First-principles data

Interstitial O next to interstitial O in α-quartz SiO2 in P3221 (charge -2, atom: O with 2 Si at 1.58 to 1.75 Å, 2.4 Å from the defect) was studied in PBEsol ΔSCF on r2SCAN geometries (remark: such values missed their lab check), where its ΔEB(O 1s) relative to the perfect crystal equals -3.07 eV.
Within r2SCAN+rVV10//rev-vdW-DF2, the elementary step Al(CH3)2Cl2* → Al(CH3)2Cl* + Cl* on the Al-terminated (110) surface of γ-TiAl (remark: this method puts whole depositions too far uphill; the slab's lower magnetic state isn't used) is found to have a ΔE_rxn (species adsorbed separately) of -0.11 eV.
A hafnium atom occupying an indium lattice site adjacent to an oxygen interstitial in InGaZnO4 in No. 10 (Ga and Zn ordered in rows, charge +2, spin 1/2, on the In site with 6 O at a mean 2.19 Å, about Cs symmetry, nucleus: In with 6 O at 2.16 to 2.24 Å, 4.76 Å from the atom with the most spin) was studied in DFT-HSE06 (remark: the isotropic part lacks core polarization), where its smallest-magnitude principal value of the ¹¹⁵In hyperfine tensor equals -7.04 MHz, its intermediate-magnitude principal value of the ¹¹⁵In hyperfine tensor equals -7.50 MHz and its largest-magnitude principal value of the ¹¹⁵In hyperfine tensor equals -7.62 MHz.
Within DFT-HSE06, Rh on Si's site in 3C-SiC in F-43m (in its lowest form at each charge) (remark: not checked against measurements) is found to have a change in charged-state formation energy at EF = VBM, q = +1, hydrostatic ΔV/V = -1.5% of 91 meV, a change in charged-state formation energy at EF = VBM, q = +1, hydrostatic ΔV/V = +1.5% of -87 meV, a formation energy relative to the unstrained crystal at -2% biaxial strain in the (001) plane, most stable orientation, defect charge +1, Fermi energy at the valence band edge of 242 meV, a formation energy relative to the unstrained crystal at +2% biaxial strain in the (001) plane, most stable orientation, defect charge +1, Fermi energy at the valence band edge of -7 meV, a change in defect formation energy at -1% strain under uniaxial stress along [110] for charge state +1, most favorable orientation, Fermi level at the VBM of 110 meV and a change in defect formation energy at +1% strain under uniaxial stress along [110] for charge state +1, most favorable orientation, Fermi level at the VBM of -2 meV.